{"formula": "Si(111):H, one H on each top Si atom, after substituting I for 5.2 H per nm²", "case": "1.15 nm² cell", "xc": "RPBE//r2SCAN+rVV10", "remark": "r2SCAN+rVV10 missed its lab check on level shifts", "vacuum level offset between the modified and unmodified surfaces (modified minus unmodified), referenced to the bulk-like region of the slab [eV]": 0.32}
{"formula": "initially bare amorphous HfO2, after replacing 0.8 O per nm² by 2 F each", "case": "1.20 nm² cell", "xc": "r2SCAN+rVV10", "remark": "one patch of a glass that a learned potential made", "vacuum level offset between the modified and unmodified surfaces (modified minus unmodified), referenced to the bulk-like region of the slab [eV]": 0.30}
{"formula": "(100)-(2×1) Si₀.₅Ge₀.₅ with a single H on each dimer atom, after trading 1.6 H per nm² for Br", "case": "1.23 nm² cell", "xc": "HSE06//r2SCAN+rVV10", "remark": "one random arrangement of the alloy; r2SCAN+rVV10 missed its lab check on level shifts", "vacuum level offset between the modified and unmodified surfaces (modified minus unmodified), referenced to the bulk-like region of the slab [eV]": 0.38}